When SrZnO$_{2}$ [R-3m] is calculated with PBEsol+U, the hole mass (harmonic mean over directions) is 1.394 m_e. When Ge4SSeTe2 [R3m] is calculated with EV93, the hole mass (harmonic mean over directions) is 0.369 m_e. We ran DFT (PBEsol) on Na$_{3}$F$_{2}$Cl [P-3m1] (remark: doubtful) and found that its hole mass (harmonic mean over directions) is 1.136 m_e. When MgHfO$_{3}$ [C2/m] is calculated with WC (remark: doubtful), the hole mass (harmonic mean over directions) is 2.160 m_e. We ran mBJ on ordered GeS$_{0.75}$Te$_{0.25}$ [R3m] and found that its hole mass (harmonic mean over directions) is 0.410 m_e. When As$_{2}$S$_{5}$ [Fdd2] is calculated with SCAN+rVV10, the hole mass (harmonic mean over directions) is 0.967 m_e. When MgHg$_{2}$Pb$_{2}$S$_{5}$ [Imm2] is calculated with DFT (PBEsol), the hole mass (harmonic mean over directions) is 0.880 m_e. When LiRhS$_{2}$ [P-3m1] is calculated with DFT (PBEsol), the hole mass (harmonic mean over directions) is 1.148 m_e, the shear modulus (Hill average) is 41.09 GPa, the Young's modulus (Hill average) is 104.3 GPa, the elastic constant C11 is 176.4 GPa and the elastic constant C12 is 62.73 GPa. When NaAg$_{3}$ZrTe$_{4}$ [P-43m] is calculated with AK13, the hole mass (harmonic mean over directions) is 0.731 m_e. We ran DFT (r2SCAN) on Cd$_{2}$HgS$_{2}$Se [Imm2] and found that its hole mass (harmonic mean over directions) is 0.217 m_e. We ran DFT (PBEsol) on LaYCu2S4 [P-3m1] and found that its hole mass (harmonic mean over directions) is 0.686 m_e, its elastic constant C11 is 69.64 GPa, its elastic constant C12 is 34.42 GPa, its elastic constant C13 is 52.67 GPa and its elastic constant C33 is 147.6 GPa. We ran DFT (r2SCAN) on GaVO$_{4}$ [P2/c] (remark: doubtful) and found that its hole mass (harmonic mean over directions) is 1.110 m_e. We ran TM on TlAlPAs [Cc] and found that its hole mass (harmonic mean over directions) is 0.144 m_e. We ran MN15-L on Rb$_{2}$MnCl$_{4}$Br$_{2}$ [I4/mmm] (remark: doubtful) and found that its hole mass (harmonic mean over directions) is 1.518 m_e. When Cd$_{3}$HgZn$_{2}$Te$_{5}$Se [Cm] is calculated with DFT (PBEsol), the hole mass (harmonic mean over directions) is 0.109 m_e, the shear modulus (Hill average) is 16.82 GPa, the Young's modulus (Hill average) is 44.90 GPa, the highest zone-centre vibration of the computed cell is 195.5 cm⁻¹, the energy of mixing from Cd3HgZn2Te6 and Cd3HgZn2Se6 in the Cm structure is 7.386 meV/atom and the Poisson's ratio (Hill average) is 0.335. When Lu$_{2}$Sc$_{2}$InN$_{5}$ [R3m] is calculated with DFT (r2SCAN), the hole mass (harmonic mean over directions) is 0.429 m_e. We ran DFT (PBEsol) on Ca6STeSe4 [C2/m] and found that its hole mass (harmonic mean over directions) is 0.407 m_e, its shear modulus (Hill average) is 33.63 GPa, its Young's modulus (Hill average) is 82.64 GPa, its Poisson's ratio (Hill average) is 0.229 and its longitudinal speed of sound in a polycrystal is 4.982 km/s. We ran DFT-LDA on MgZn5O6 [P31m] and found that its hole mass (harmonic mean over directions) is 0.615 m_e. We ran TASK on AlPSiS [P3m1] and found that its hole mass (harmonic mean over directions) is 0.649 m_e. We ran r²SCAN+D3(BJ)-ATM on KCaAt$_{3}$ [P6$_{3}$/mmc] and found that its hole mass (harmonic mean over directions) is 0.831 m_e. We ran MS1 on K2ThSb2 [P-3m1] (remark: doubtful) and found that its hole mass (harmonic mean over directions) is 0.451 m_e. When Ca6SSe5 [C2/m] is calculated with DFT (PBEsol), the hole mass (harmonic mean over directions) is 0.392 m_e, the shear modulus (Hill average) is 35.82 GPa, the Young's modulus (Hill average) is 87.82 GPa, the highest zone-centre vibration of the computed cell is 258.6 cm⁻¹, the Poisson's ratio (Hill average) is 0.226 and the longitudinal speed of sound in a polycrystal is 5.208 km/s. When ordered Cs$_{1.5}$Rb$_{0.5}$CuAs$_{0.5}$P$_{0.5}$ [Pm] is calculated with vdW-DF3-opt1, the hole mass (harmonic mean over directions) is 0.990 m_e. We ran DFT (r2SCAN) on Mg$_{3}$BN$_{3}$ [P4/mmm] (remark: doubtful) and found that its hole mass (harmonic mean over directions) is 0.835 m_e. We ran DFT (r2SCAN) on KNa2H3F6 [C2/m] (remark: doubtful) and found that its hole mass (harmonic mean over directions) is 2.941 m_e. When ordered Al$_{0.75}$Ga$_{0.25}$Sb$_{0.75}$P$_{0.25}$ [R3m] is calculated with DFT (PBEsol), the hole mass (harmonic mean over directions) is 0.165 m_e, the shear modulus (Hill average) is 32.59 GPa, the Young's modulus (Hill average) is 82.65 GPa, the highest zone-centre vibration of the computed cell is 368.1 cm⁻¹, the energy of mixing from Ga4Sb3P and Al4Sb3P in the P-43m structure is 2.619 meV/atom and the Poisson's ratio (Hill average) is 0.268. When CaPb2TeO6 [C2/m] is calculated with mBJ, the hole mass (harmonic mean over directions) is 1.647 m_e. We ran DFT-LDA on ordered Cs$_{0.5}$Rb$_{0.5}$CaP [P4mm] and found that its hole mass (harmonic mean over directions) is 0.713 m_e. When Y$_{4}$Te$_{3}$SeS$_{3}$ [C2] is calculated with DFT (r2SCAN), the hole mass (harmonic mean over directions) is 0.645 m_e and the highest zone-centre vibration of the computed cell is 312.3 cm⁻¹. When BiSb$_{3}$S$_{4}$F$_{4}$ [Pm] is calculated with rVV10 (remark: doubtful), the hole mass (harmonic mean over directions) is 0.848 m_e. We ran GAM on Sc2Se3 [C2/m] and found that its hole mass (harmonic mean over directions) is 0.800 m_e, its shear modulus (Hill average) is 23.50 GPa, its Young's modulus (Hill average) is 60.70 GPa, its Poisson's ratio (Hill average) is 0.291 and its longitudinal speed of sound in a polycrystal is 4.344 km/s. We ran r²SCAN+D3(BJ) on BNbO$_{4}$ [F-43m] (remark: doubtful) and found that its hole mass (harmonic mean over directions) is 2.096 m_e.